[r2SCAN+rVV10] a shorted capacitor of wurtzite Al0.67Sc0.33N (0001) on W(110) and under Al(111), 8 cation planes thick, ordered alloy with zigzag chains of the rarer cation, bcc W and fcc Al strained to fit the film, abrupt single-domain model, polarized away from the top interface, at the interface that the polarization points toward (remark: not checked against measurements; an electrode reconstructed): areal number density of film N to electrode W contacts = 1.2 per nm², minimum distance between N in the film and W in the electrode = 2.75 Å, mean separation of film N and electrode W atoms in contact across the interface = 2.75 Å, areal number density of film Al to electrode W contacts = 16.9 per nm², minimum distance between Al in the film and W in the electrode = 2.76 Å, mean separation of film Al and electrode W atoms in contact across the interface = 2.98 Å